DFT results

Calculations on Bi2InY [P4/mmm] with PET-OMat-S (machine-learned potential) yield a volume per atom of 30.1 Å³/atom.

With r2SCAN meta-GGA, we obtain for VFeNiZn3 [I4/mmm] (remark: doubtful) a volume per atom of 12.8 Å³/atom.

Calculations on Sn2Rh3IrSc6 [I4mm] with DFT (PBEsol) yield a volume per atom of 18.2 Å³/atom.

Calculations on InHg2CsSe4 [I222] with DFT (PBEsol) yield a volume per atom of 32.9 Å³/atom.